| Crystal | Space group | Case | Functional | Atomic volume [Å^3/atom] |
|---|---|---|---|---|
| tetragonal Ag2Au2SnSb | P4mm | - | LDA | 19.4 |
| rhombohedral ordered AlP0.75As0.25 | R3m | ε_biax = -1% in the (0001) plane | OFR2 | 20.6 |
| monoclinic ordered Pb2ZnS1.5Se1.5 | C2/m | - | MACE-MPA-0 (machine-learned potential) | 27.4 |
| Ti3NbN4 | I4/mmm | - | r2SCAN+SOC | 9.8 |